Calculated properties

Within PET-OMAD-S (machine-learned potential), neutral Sn on the Ag site (next to 4 Ag, 4 Au and 4 Sn) in Au$_3$Ag$_4$Sn$_2$ (C2/m) (36-atom cell, chemical potentials of the pure elements) is found to have an E$_f$ of 0.24 eV.
A neutral Si vacancy (site 1 of 5) in SiGe (Pmm2) (64-atom cell, Ge-rich) was studied in DFT (PBEsol) (remark: doubtful: a label or description may not fit the structure that was computed), where its E$_f$ equals 2.75 eV.
A neutral Ga-on-Sc antisite (site 1 of 2) in ScGaO3 (R3) (40-atom cell, from the pure elements) was studied in DFT (PBEsol), where its E$_f$ equals 3.93 eV.
Within HSE06 hybrid DFT, a neutral H interstitial in NaIrPb2O6 (R3) (40-atom cell, from the pure elements) (remark: doubtful: it includes the strain energy of another functional's geometry) is found to have an E$_f$ of -1.09 eV.
A neutral O vacancy (site 2 of 4) in Ba$_4$Nb$_3$O$_{10}$ (I4/mmm) (34-atom cell, chemical potentials of the pure elements) was studied in MACE-MPA-0 (machine-learned potential), where its E$_f$ equals 5.69 eV.
A neutral Zn vacancy (site 5 of 7) in CdZn$_7$S$_6$Se$_2$ (P1) (32-atom cell, chemical potentials of the pure elements) was studied in HSE06 hybrid DFT (remark: doubtful: it includes the strain energy of another functional's geometry), where its E$_f$ equals 4.17 eV.
A neutral Ga-on-P antisite in Fe5GaP (P4/mmm) (28-atom cell, from the pure elements) was studied in HSE06 hybrid DFT (remark: doubtful: it includes the strain energy of another functional's geometry), where its E$_f$ equals 2.00 eV.
A neutral Sb vacancy (site 1 of 3) in InGa$_5$As$_3$Sb$_3$ (Pmm2) (24-atom cell, chemical potentials of the pure elements) was studied in HSE06 hybrid DFT (remark: doubtful: it includes the strain energy of another functional's geometry), where its E$_f$ equals 2.26 eV.
Within DFT (PBEsol), neutral interstitial Cu in HfZrCu$_2$Sn$_4$ (P4mm) (32-atom cell, chemical potentials of the pure elements) is found to have an E$_f$ of 1.00 eV.
Within r2SCAN meta-GGA, a neutral Zr vacancy in HfZr$_4$TiSi$_4$ (P4/m) (30-atom cell, chemical potentials of the pure elements) is found to have an E$_f$ of 4.29 eV.
A neutral As vacancy (site 4 of 5) in Al$_2$B$_4$PAs$_5$ (Cm) (36-atom cell, chemical potentials of the pure elements) was studied in DFT-LDA (remark: doubtful: it includes the strain energy of another functional's geometry), where its E$_f$ equals 2.58 eV.
A neutral Ni vacancy (next to 6 Ni and 6 Pt) in Pt$_7$Ni$_5$ (P2/m) (supercell of 24 atoms, under platinum-rich conditions) was studied in DFT (PBEsol) (remark: doubtful: it relaxed to a cell whose proportions differ from the given one's by over 8%), where its E$_f$ equals 1.36 eV.
A neutral Fe vacancy (9-fold site) in Ce2Fe12Co5 (R-3m) (38-atom cell, from the pure elements) was studied in MACE-MPA-0 (machine-learned potential), where its E$_f$ equals 1.53 eV.
A neutral Pd-on-Ag antisite (site 1 of 2) in Pd12Ag3Cu (P4/mmm) (32-atom cell, from the pure elements) was studied in r²SCAN+SOC (remark: doubtful: it includes the strain energy of another functional's geometry), where its E$_f$ equals 0.16 eV.
Neutral O in an interstitial position in Ta$_2$Pd$_9$Te (P4/mmm) (24-atom cell, chemical potentials of the pure elements) was studied in MS-B86bl (remark: doubtful: it includes the strain energy of another functional's geometry), where its E$_f$ equals -0.29 eV.
Within AM05, a neutral Te vacancy in HgCdSTe (R3m) (28-atom cell, from the pure elements) (remark: doubtful: it includes the strain energy of another functional's geometry) is found to have an E$_f$ of 1.15 eV.
Neutral Pd on the Zn site (next to 2 Pd and 10 Zn) in PdZn$_7$ (Fm$\bar{3}$m) (supercell of 32 atoms, under palladium-rich conditions) was studied in DFT (PBEsol) (remark: doubtful), where its E$_f$ equals -1.59 eV.
A neutral vanadium vacancy (site 2 of 2) in V$_4$AuCuC$_2$ (P$\bar{6}$m2) (32-atom cell, chemical potentials of the pure elements) was studied in DFT (PBEsol), where its E$_f$ equals 4.00 eV.
Within r²SCAN+SOC, a neutral W vacancy in NbW (P4/nmm) (supercell of 32 atoms, under tungsten-rich conditions) (remark: doubtful: it includes the strain energy of another functional's geometry) is found to have an E$_f$ of 3.77 eV.
A neutral F vacancy (site 2 of 3) in K3Ag2F7 (Ccce) (24-atom cell, from the pure elements) was studied in r2SCAN meta-GGA (remark: doubtful), where its E$_f$ equals 2.80 eV.
Within HSE06 hybrid DFT, a neutral Mo vacancy (next to 2 S, 2 Se and 2 Te) in a sheet of Mo$_2$SSe$_2$Te (36-atom cell, chemical potentials of the pure elements) (remark: doubtful: it includes the strain energy of another functional's geometry) is found to have an E$_f$ of 6.00 eV.
A neutral Si vacancy (site 1 of 3) in Sr$_2$Pt$_3$PdSi$_4$ (P$\bar{4}$m2) (30-atom cell, chemical potentials of the pure elements) was studied in HSE06 hybrid DFT (remark: doubtful: it includes the strain energy of another functional's geometry), where its E$_f$ equals 1.53 eV.
Within r2SCAN meta-GGA, a neutral Ra vacancy in Li2RaGeSe4 (I-42m) (32-atom cell, from the pure elements) is found to have an E$_f$ of 7.45 eV.
Neutral Ge on the Si site (site 1 of 3) in Sn$_7$Ge$_6$Si$_3$ (Pm) (32-atom cell, chemical potentials of the pure elements) was studied in r2SCAN meta-GGA, where its E$_f$ equals -0.13 eV.
Within PET-OMat-S+D3(BJ) (machine-learned potential), neutral Ga on the P site (site 3 of 3) in Ga$_3$P$_2$As (C222) (24-atom cell, chemical potentials of the pure elements) is found to have an E$_f$ of 2.25 eV.
A neutral H vacancy in Fr$_2$PdH$_6$ (Fm$\bar{3}$m) (36-atom cell, chemical potentials of the pure elements) was studied in DFT (PBEsol), where its E$_f$ equals 1.03 eV.
Neutral Al on the Y site in YPd$_2$Al (P6$_3$/mmc) (32-atom cell, chemical potentials of the pure elements) was studied in PET-MAD-S 1.6 (machine-learned potential), where its E$_f$ equals 1.64 eV.
A neutral Ir vacancy (4-fold site) in La2MnIr3Si4 (P-4m2) (30-atom cell, from the pure elements) was studied in HSE06 hybrid DFT (remark: doubtful: it includes the strain energy of another functional's geometry), where its E$_f$ equals 2.49 eV.
Neutral Te on the S site (site 3 of 3) in Pd$_4$Te$_5$S$_3$ (P3m1) (36-atom cell, chemical potentials of the pure elements) was studied in PET-OMat-S (machine-learned potential) (remark: doubtful: it includes the strain energy of another functional's geometry), where its E$_f$ equals -0.44 eV.
Within DFT (PBEsol), a neutral O vacancy (3-fold site) in Ba$_2$LaZrO$_6$ (C2/m) (30-atom cell, chemical potentials of the pure elements) is found to have an E$_f$ of -0.09 eV.
A neutral Zr vacancy (site 1 of 2) in Zr$_2$TiNb$_3$N$_6$ (P3m1) (48-atom cell, chemical potentials of the pure elements) was studied in r²SCAN+rVV10, where its E$_f$ equals 3.28 eV.
A neutral Ga vacancy in Sr$_5$Ga$_2$Sn (Fmmm) (32-atom cell, chemical potentials of the pure elements) was studied in r²SCAN-L (remark: doubtful: it includes the strain energy of another functional's geometry), where its E$_f$ equals 1.40 eV.